{"compound": "CdPd7BrF15", "space_group": "R3", "system": "(10-11) surface", "method": "DFT (r2SCAN)", "surface energy [J/m2]": 0.5}
{"compound": "AgPb4V3O12", "space_group": "P-3", "system": "(0001) surface", "method": "DFT (r2SCAN)", "surface energy [J/m2]": 0.3}
{"compound": "Ni12In6TaTe12", "space_group": "P21/m", "system": "(0 2 1) surface, no spin", "method": "r2SCAN+rVV10", "surface energy [J/m2]": 0.9}
{"compound": "Ba4As2Te", "space_group": "I-42d", "system": "(211) surface", "method": "r2SCAN+rVV10", "remark": "perhaps lowered by a distortion", "surface energy [J/m2]": 0.7}
{"compound": "Cu3Al10Se17", "space_group": "C2", "system": "(2 0 -3) surface", "method": "DFT (r2SCAN)", "surface energy [J/m2]": 0.5}
{"compound": "Ti2Os4SnSi", "space_group": "P4/mmm", "system": "(211) surface", "method": "DFT (r2SCAN)", "surface energy [J/m2]": 2.7}
{"compound": "Ge2Nb9S6", "space_group": "P-62m", "system": "(22-41) surface", "method": "DFT (r2SCAN)", "surface energy [J/m2]": 1.1}
{"compound": "NbP", "space_group": "P-6m2", "system": "(20-21) surface", "method": "DFT (r2SCAN)", "surface energy [J/m2]": 2.3}
{"compound": "CoZn3", "space_group": "I4/mmm", "system": "(0 0 1) surface", "method": "r2SCAN+rVV10", "surface energy [J/m2]": 1.8}
{"compound": "UHf2C3", "space_group": "P-3m1", "system": "(01-12) surface", "method": "DFT (r2SCAN)", "surface energy [J/m2]": 1.6}
{"compound": "NiRhBi4", "space_group": "P21/c", "system": "(0 1 0) surface, no spin", "method": "r2SCAN+rVV10", "surface energy [J/m2]": 0.9}
{"compound": "Zn18Ga3Al20As19S20", "space_group": "Cm", "system": "(0 1 0) surface", "method": "DFT (r2SCAN)", "surface energy [J/m2]": 0.6}
{"compound": "ZrNbTe8", "space_group": "P4/mcc", "system": "(3 1 0) surface", "method": "r2SCAN+rVV10", "remark": "perhaps lowered by a distortion", "surface energy [J/m2]": 0.4}
{"compound": "KMg12O10F5", "space_group": "P4/mmm", "system": "(001) surface", "method": "DFT (r2SCAN)", "surface energy [J/m2]": 0.7}
{"compound": "KCuS", "space_group": "Pnma", "system": "(1 0 1) surface", "method": "DFT (r2SCAN)", "surface energy [J/m2]": 0.3}
{"compound": "InP2O2N3", "space_group": "Cm", "system": "(1 1 1) surface", "method": "DFT (r2SCAN)", "remark": "may be polar", "surface energy [J/m2]": 1.6}
{"compound": "CuPt-ordered Ga2SbAs", "system": "(10-11) surface", "method": "r2SCAN+rVV10", "surface energy [J/m2]": 0.8}
{"compound": "Ta2NbO3", "space_group": "P4/mmm", "system": "(0 0 1) surface", "method": "DFT (r2SCAN)", "surface energy [J/m2]": 1.8}
{"compound": "K4Li3Tl2Ga3F18", "space_group": "Immm", "system": "(1 1 2) surface", "method": "DFT (r2SCAN)", "surface energy [J/m2]": 0.5}
{"compound": "orthorhombic Mn2B", "space_group": "Fddd", "system": "(1 0 1) surface", "method": "DFT (r2SCAN)", "surface energy [J/m2]": 2.6}
{"compound": "La2RuPtAl2", "space_group": "Pmc21", "system": "(001) surface", "method": "DFT (r2SCAN)", "surface energy [J/m2]": 1.2}
{"compound": "Zr2Au3Al4", "space_group": "Cmce", "system": "(010) surface", "method": "DFT (r2SCAN)", "surface energy [J/m2]": 1.7}
{"compound": "BeGeSi29N40", "space_group": "P1", "system": "(1 0 0) surface", "method": "DFT (r2SCAN)", "surface energy [J/m2]": 2.6}
{"compound": "CsAgHfTe3", "space_group": "P21/m", "system": "(1 0 -1) surface", "method": "r2SCAN+rVV10", "surface energy [J/m2]": 0.3}